First-principles data

calciotantite (CaTa4O11)
functional: r²SCAN+D3
ΔH_f: -3.23 eV/atom